First-principles data

| Compound | Space group | Functional | Result |
|---|---|---|---|
| monoclinic AgFMoO3 | No. 11 | r2SCAN meta-GGA | average QTAIM charge of Ag 0.85 e; average QTAIM charge of Mo 2.80 e; average QTAIM charge of O -0.97 e; average QTAIM charge of F -0.73 e |
| triclinic C30H34O2 | No. 2 | r²SCAN+rVV10 | average QTAIM charge of C 0.05 e; average QTAIM charge of H 0.03 e; average QTAIM charge of O -1.17 e |
| monoclinic CTe5Zr4 | No. 12 | r²SCAN+rVV10 | average QTAIM charge of Zr 1.68 e; average QTAIM charge of C -2.25 e; average QTAIM charge of Te -0.89 e |
| tetragonal Mg2PdPt9 | No. 123 | r2SCAN meta-GGA | average QTAIM charge of Mg 1.66 e; average QTAIM charge of Pd 0.18 e; average QTAIM charge of Pt -0.39 e |
| YSeI | Pmmn | r²SCAN+rVV10 | average QTAIM charge of Y 1.97 e; average QTAIM charge of Se -1.31 e; average QTAIM charge of I -0.66 e |
| orthorhombic AgAs4Ba3 | No. 71 | r²SCAN+rVV10 | average QTAIM charge of Ba 1.31 e; average QTAIM charge of Ag -0.02 e; average QTAIM charge of As -0.98 e |
| rhombohedral GePt3Y2 | No. 166 | r2SCAN meta-GGA | average QTAIM charge of Y 1.72 e; average QTAIM charge of Pt -1.15 e; average QTAIM charge of Ge 0.02 e |
| monoclinic IrO6SrY2 | No. 14 | r2SCAN meta-GGA | average QTAIM charge of Sr 1.57 e; average QTAIM charge of Y 2.22 e; average QTAIM charge of Ir 1.74 e; average QTAIM charge of O -1.29 e |
| hexagonal CaNi2Sn | No. 194 | r2SCAN meta-GGA | average QTAIM charge of Ca 1.40 e; average QTAIM charge of Ni -0.59 e; average QTAIM charge of Sn -0.23 e |
| tetragonal GaPtRhTi | No. 119 | r2SCAN meta-GGA | average QTAIM charge of Ti 1.54 e; average QTAIM charge of Rh -0.73 e; average QTAIM charge of Pt -1.22 e; average QTAIM charge of Ga 0.41 e |
| tetragonal GeMgNb | No. 129 | r2SCAN meta-GGA | average QTAIM charge of Mg 1.58 e; average QTAIM charge of Nb 0.34 e; average QTAIM charge of Ge -1.92 e |
| hexagonal Ca2CuPdSb2 | No. 187 | r2SCAN meta-GGA | average QTAIM charge of Ca 1.45 e; average QTAIM charge of Pd -0.85 e; average QTAIM charge of Cu -0.27 e; average QTAIM charge of Sb -0.89 e |